Computed values

Formula & Symmetry & System & experiment & Method & Remark & Result \\
\hline
Li$_2$AlBTe$_4$ & I-4, tetragonal & - & - & B3LYP & without LO-TO splitting & highest optical phonon frequency at Γ 485 cm-1 \\
Al$_2$BC & P3m1, trigonal & - & - & r²SCAN & - & average volume per atom 11.4 Å3/atom \\
PdPt$_2$Al$_6$ & P-3m1, trigonal & - & - & r²SCAN, for the best-conducting or the mean polarisation & - & lowest plasmon resonance energy (max-conductivity or avg. polarization) 3.05 eV \\
Th3P4-type La$_3$S$_4$ & - & spin-orbit: if heavy & - & r²SCAN with the coupling to phonons & - & Sommerfeld coefficient γ (r2SCAN, SOC-corrected where applicable) 49.95 mJ/(mol K²) \\
NbMoO$_4$ & P2$_1$2$_1$2$_1$, orthorhombic & - & - & r²SCAN+U & - & total magnetic moment per atom 0.00 μB/atom \\
OsB4 & P42/nmc & temperature: 300 & - & HSE06 & - & lattice thermal conductivity along the c axis at 300 K (BTE, HSE06) 87.05 W/m-K \\
AgCu2PSe4 & I-4 & (211) surface & - & r²SCAN & may be polar & surface formation energy 0.29 J/m^2 \\
germanium diselenide & I4$_1$/a, tetragonal & - & GeSe2 (orthorhombic): density = 4.345 g/cm³; GeSe2 (phase not stated): cohesive energy = 3.14 eV per atom (heats of formation) & r²SCAN+rVV10 & - & crystal density 4.44 g cm⁻³; decomposition energy ΔE$_d$ (compound minus competing phases) 34 meV atom⁻¹; cohesive energy E$_c$ 3.42 eV per atom \\
K$_2$ZnMo$_2$O$_8$ & P-4, tetragonal & - & - & r²SCAN+rVV10 & - & crystal density 3.36 g cm⁻³; decomposition energy ΔE$_d$ (compound minus competing phases) 65 meV atom⁻¹; cohesive energy E$_c$ 5.07 eV per atom \\
spinel magnesium cobaltite & - & temperature: 300, mass of: Co, mass: 27.0 & - & Boltzmann equation in r²SCAN, with Co's mass set to 27 & - & wave-like tunneling fraction of the lattice thermal conductivity at 300 K from the Boltzmann transport equation in r2SCAN with the mass of one element altered 2.19 %; four-phonon scattering fraction for heat-carrying modes at 300 K from the Boltzmann transport equation with r2SCAN and an altered atomic mass for one element 2.1 %; phonon mean free path at 50% cumulative lattice thermal conductivity at 300 K (BTE, r2SCAN, one element's mass changed) 137.0 nm; κ$_{ph}$,a (300 K, r2SCAN BTE, modified mass for one atomic species) 60.66 W/m-K; b-axis lattice thermal conductivity at 300 K (BTE, r2SCAN) with the atomic mass of one element changed 60.66 W/m-K; κ$_L$ along c at 300 K (r2SCAN BTE, mass of one atomic species changed) 60.66 W/m-K \\
SrMn$_4$Be$_{10}$As$_{10}$ & C2/m, monoclinic & - & - & HSE06 & - & calculated E$_g$ 0.78 eV \\
CaMgZn2O4 & Cmc21 & - & - & r²SCAN, of the electrons alone, at long wavelengths & - & double refraction 0.045; index of refraction (n) 1.877 \\
Y$_6$Al$_2$O & Fm-3m, cubic & spin-orbit: if heavy & - & r²SCAN & - & logarithmic average phonon frequency ω$_{log}$ in r2SCAN, including any spin-orbit correction 14.4 meV; defect-free London length λ$_L$ calculated with r2SCAN, including the spin-orbit correction if any 77 nm; ξ$_{clean}$ (r²SCAN, incl. spin-orbit coupling correction, if any) 176 nm; r2SCAN pairing gap variation over the Fermi surface, with spin-orbit correction if any 50 %; λ⟨ω²⟩ (r2SCAN, with any SOC correction) 210 meV² \\
TiMoB4 & P6/mmm & spin-orbit: if heavy & - & isotropic Eliashberg theory in r²SCAN & - & isotropic Eliashberg T$_c$ 9.2 K \\
Be3V2O8 & P-4 & - & - & HSE06 & - & calculated smallest direct band-gap energy E$_g$,dir 4.82 eV \\
Ta$_3$Re & Immm, orthorhombic & (010) slab & - & r²SCAN & - & E$_{vac}$ − E$_F$ 4.75 eV \\